{"compound": "Ru2Cu3", "space_group": "R-3m", "system": "-1.5% biaxial strain in the (0001) plane", "method": "PBE", "electronic DOS in a window of about ±0.2 eV centered on the Fermi energy [states/eV per atom]": 0.764}
{"compound": "Ir6TiSi2", "space_group": "P-6", "system": "at 9 GPa", "method": "PBE", "electronic DOS in a window of about ±0.2 eV centered on the Fermi energy [states/eV per atom]": 0.817}